Calculated properties

copper protactinium sulfide (Cu3PaS4) (space group P-43m) by r2SCAN → density 4.87 g cm⁻³, decomposition energy (negative if stable) 388 meV/atom, cohesive energy (E_coh) 4.28 eV per atom
thallium tricyanomethanide (TlC4N3) (space group R-3c) by r2SCAN → density 3.69 g cm⁻³, decomposition energy (negative if stable) 383 meV/atom, cohesive energy (E_coh) 5.49 eV per atom
potassium lithium titanium selenide (KLi3TiSe4) (space group P-43m) by r²SCAN+rVV10 → density 2.77 g cm⁻³, decomposition energy (negative if stable) 31 meV/atom, cohesive energy (E_coh) 3.77 eV per atom
Li4MnVO8 (space group F-43m) by r2SCAN → density 3.13 g cm⁻³, decomposition energy (negative if stable) 109 meV/atom, cohesive energy (E_coh) 4.69 eV per atom
La2ReO5 (space group I4/m) by r2SCAN → density 7.49 g cm⁻³, decomposition energy (negative if stable) -48 meV/atom, cohesive energy (E_coh) 6.77 eV per atom
silica (SiO2) (space group R-3) by r2SCAN → density 1.86 g cm⁻³, cohesive energy (E_coh) 6.46 eV per atom [measured: SiO2 (amorphous): cohesive energy = 1851.5 kJ/mol (298 K, enthalpy of atomisation from thermochemical data); SiO2 (phase not stated): density = 2.65 g/cm³ (crystalline)]
Au3VTe4 (space group P-43m) by r2SCAN → density 7.83 g cm⁻³, decomposition energy (negative if stable) 59 meV/atom, cohesive energy (E_coh) 3.20 eV per atom
calcium zinc nitride (Ca2ZnN2) (space group I4/mmm) by r2SCAN → density 3.61 g cm⁻³, decomposition energy (negative if stable) -120 meV/atom, cohesive energy (E_coh) 3.91 eV per atom
lithium calcium silver antimonide (Li2Ca3AgSb3) (space group Amm2) by r2SCAN → density 4.50 g cm⁻³, decomposition energy (negative if stable) -3 meV/atom, cohesive energy (E_coh) 3.23 eV per atom
magnesium palladium telluride (MgPdTe) (space group F-43m) by r²SCAN+rVV10 → density 6.75 g cm⁻³, decomposition energy (negative if stable) 28 meV/atom, cohesive energy (E_coh) 3.66 eV per atom, DOS(E_F) 0.03 per eV per atom
BaCu2GeSe4 (space group I222) by r2SCAN → density 5.18 g cm⁻³, decomposition energy (negative if stable) 41 meV/atom, cohesive energy (E_coh) 3.79 eV per atom [measured: BaCu2GeSe4 (trigonal, P31): density = 5.451 g/cm³ (from X-ray cell)]
C-type lutetium pyrosilicate by PBEsol → density 6.26 g cm⁻³ [measured: density = 6.23 g/cm³ (thortveitite type, monoclinic)]
zircon-type scandium vanadate (space group I41/amd) by PBEsol → density 3.82 g cm⁻³ [measured: density = 3600 kg/m³]
Ra2MgF6 (space group P-3m1) by r2SCAN → density 7.12 g cm⁻³, decomposition energy (negative if stable) -3 meV/atom, cohesive energy (E_coh) 5.11 eV per atom
LiYbSb (space group Pnma) by r2SCAN → density 7.06 g cm⁻³, decomposition energy (negative if stable) -67 meV/atom, cohesive energy (E_coh) 3.10 eV per atom, DOS(E_F) 0.26 per eV per atom
CdZn(SeCN)4 (space group P21) by r2SCAN → density 2.86 g cm⁻³, cohesive energy (E_coh) 4.29 eV per atom [measured: CdZn(SeCN)4 (tetragonal, I-4): density = 3.338 g/cm³ (single crystal, X-ray density)]